Simulation summary

LAK on r²SCAN geometries predicts that an O atom (bonded to 3 Ga; 2.60 Å from the defect) at interstitial H (charge -1; as H on metal; nearest metals Ga at 1.7 Å, Zn at 1.8 Å, Ga at 2.9 Å, Zn at 2.9 Å and Ga at 3.2 Å) in amorphous InGaZnO4 (remark: such values missed their lab check; a learned potential made the glass; usually not the lowest form at this charge) has an oxygen-17 quadrupolar coupling C_Q of 4.46 MHz.